Crystal & System & Theory & Remark & ΔE_seg from a substitutional site in bulk CoSi₂ (negative = attractive) [eV] \\
\hline
Sb substituting for Si at the Σ9 (221)[1-10] symmetric tilt grain boundary in fluorite CoSi2 & substituting for Si 0.2 Å from the boundary plane, one solute atom per 1.27 nm² & r²SCAN & not checked against measurements & -0.23 \\